First-principles data

Formula; Symmetry; Case; Method; Computed min. direct gap [eV]
KMgSb; P4/nmm; -; r2SCAN+D4; 1.735
Cu3VSe2S2; Cmm2; under biaxial strain of -1.2% in the (010) plane; GGA-PBEsol; 1.270
AlTaO4; Pbcn; -; LAK; 4.145
In2Ga2Se3Te; P3m1; -; HSE; 0.643